orthorhombic Al4As2PSb (Pmm2, orthorhombic), uniaxial [001] strain of +1%
functional: GGA-PBEsol
largest Al–ligand distance in the first coordination shell: 2.615 Å
average Poisson strain: -0.330 %

orthorhombic AlSb (Pmmn, orthorhombic), (100) plane strained biaxially by -0.8%
functional: GGA-PBE
largest Al–ligand distance in the first coordination shell: 2.918 Å
εzz (z normal to the (100) plane): 0.641 %

γ-AlH3
functional: GGA-PBEsol
largest Al–ligand distance in the first coordination shell: 1.766 Å

monoclinic Al3GaN4 (Pm, monoclinic), uniaxial [100] strain of -1%
functional: GGA-PBE
largest Al–ligand distance in the first coordination shell: 1.913 Å
average Poisson strain: 0.196 %

monoclinic AlBN2 (Cm, monoclinic), (001) plane strained biaxially by -0.5%
functional: GGA-PBE
largest Al–ligand distance in the first coordination shell: 2.122 Å
εzz (z normal to the (001) plane): 0.145 %

η2-AlCu, (001) plane strained biaxially by +3%
functional: r2SCAN meta-GGA
largest Al–ligand distance in the first coordination shell: 3.103 Å
εzz (z normal to the (001) plane): -1.753 %

monoclinic AlAs2Ga2Sb (Cm, monoclinic), (001) plane strained biaxially by +1%
functional: r2SCAN meta-GGA
largest Al–ligand distance in the first coordination shell: 2.668 Å
εzz (z normal to the (001) plane): -0.716 %

orthorhombic Al4Cu (Ccce, orthorhombic), P = 2.5 GPa
functional: GGA-PBEsol
largest Al–ligand distance in the first coordination shell: 3.003 Å
ΔV/V0: -2.860 %

AlGaB2N4 (Amm2), -2% uniaxial strain along [001]
functional: GGA-PBEsol
largest Al–ligand distance in the first coordination shell: 1.843 Å
average Poisson strain: 0.621 %

ScAl3O6 (Cm), +0.5% biaxial strain in the (100) plane
functional: GGA-PBE
largest Al–ligand distance in the first coordination shell: 2.184 Å
εzz (z normal to the (100) plane): -0.386 %

GaAl5P6 (Cm), +2% biaxial strain in the (100) plane
functional: GGA-PBEsol
largest Al–ligand distance in the first coordination shell: 2.386 Å
εzz (z normal to the (100) plane): -2.080 %

monoclinic Al6NbTa (C2/m, monoclinic), (001) plane strained biaxially by +3.6%
functional: GGA-PBEsol
largest Al–ligand distance in the first coordination shell: 2.967 Å
εzz (z normal to the (001) plane): -1.892 %

GaAlNP (Pmc21), +0.75% biaxial strain in the (001) plane
functional: GGA-PBEsol
largest Al–ligand distance in the first coordination shell: 1.904 Å
εzz (z normal to the (001) plane): -0.370 %

In3Ga2AlP6 (Cm), +0.75% biaxial strain in the (001) plane
functional: DFT-LDA
largest Al–ligand distance in the first coordination shell: 2.424 Å
εzz (z normal to the (001) plane): -0.725 %

orthorhombic AlB2N2P (Imm2, orthorhombic), (001) plane strained biaxially by -3.6%
functional: GGA-PBEsol
largest Al–ligand distance in the first coordination shell: 1.856 Å
εzz (z normal to the (001) plane): 1.213 %

orthorhombic AlGa2Sb3 (Imm2, orthorhombic), uniaxial [100] strain of -1%
functional: GGA-PBEsol
largest Al–ligand distance in the first coordination shell: 2.670 Å
average Poisson strain: 0.244 %

orthorhombic AlB7N8 (Fmm2, orthorhombic), P = 1 GPa
functional: r2SCAN+D3(BJ)
largest Al–ligand distance in the first coordination shell: 1.649 Å
ΔV/V0: -2.531 %

Ga2Al2SiO8 (C2/m), -1.6% biaxial strain in the (001) plane
functional: GGA-PBE
largest Al–ligand distance in the first coordination shell: 2.000 Å
εzz (z normal to the (001) plane): 0.997 %

Sc2AlN3 (C2/c), +1.5% biaxial strain in the (100) plane
functional: GGA-PBEsol
largest Al–ligand distance in the first coordination shell: 2.234 Å
εzz (z normal to the (100) plane): -0.659 %

monoclinic Al3N8Sc5 (Pm, monoclinic), (001) plane strained biaxially by -2.4%
functional: GGA-PBE
largest Al–ligand distance in the first coordination shell: 2.168 Å
εzz (z normal to the (001) plane): 0.891 %

monoclinic Al6Cu2Ir (P2/m, monoclinic), P = 8 GPa
functional: r2SCAN meta-GGA
largest Al–ligand distance in the first coordination shell: 2.931 Å
ΔV/V0: -5.870 %

monoclinic AlIn4N6Sc (Cm, monoclinic), uniaxial [100] strain of -2%
functional: GGA-PBE
largest Al–ligand distance in the first coordination shell: 2.009 Å
average Poisson strain: 0.623 %

monoclinic AlO3Sc (Cm, monoclinic), (100) plane strained biaxially by -1.5%
functional: GGA-PBEsol
largest Al–ligand distance in the first coordination shell: 2.112 Å
εzz (z normal to the (100) plane): 1.556 %

monoclinic AlGa3N4 (Pm, monoclinic), (001) plane strained biaxially by -2.25%
functional: GGA-PBE
largest Al–ligand distance in the first coordination shell: 1.899 Å
εzz (z normal to the (001) plane): 1.409 %

In2Al2S5O (C2), -2% uniaxial strain along [100]
functional: GGA-PBEsol
largest Al–ligand distance in the first coordination shell: 2.051 Å
average Poisson strain: 0.663 %

mullite-type Al4Bi2O9, (001) plane strained biaxially by -1%
functional: GGA-PBEsol
largest Al–ligand distance in the first coordination shell: 1.938 Å
εzz (z normal to the (001) plane): 0.553 %

orthorhombic AlGaMgO4 (Imma, orthorhombic), (001) plane strained biaxially by -1%
functional: GGA-PBE
largest Al–ligand distance in the first coordination shell: 1.946 Å
εzz (z normal to the (001) plane): 1.143 %

orthorhombic AlLaO3 (Imma, orthorhombic)
functional: GGA-PBEsol
largest Al–ligand distance in the first coordination shell: 1.899 Å

Cu3Al (Pmmn), +1% biaxial strain in the (010) plane
functional: GGA-PBE
largest Al–ligand distance in the first coordination shell: 2.637 Å
εzz (z normal to the (010) plane): -0.783 %

monoclinic Al3InO8Zn2 (Cm, monoclinic), (100) plane strained biaxially by -3%
functional: GGA-PBE
largest Al–ligand distance in the first coordination shell: 2.011 Å
εzz (z normal to the (100) plane): 2.149 %

orthorhombic Al5Nb3 (Pmmm, orthorhombic), (001) plane strained biaxially by +1.5%
functional: GGA-PBEsol
largest Al–ligand distance in the first coordination shell: 3.006 Å
εzz (z normal to the (001) plane): -1.554 %

orthorhombic Al4AsP3 (Amm2, orthorhombic), (001) plane strained biaxially by -1%
functional: GGA-PBE
largest Al–ligand distance in the first coordination shell: 2.445 Å
εzz (z normal to the (001) plane): 0.959 %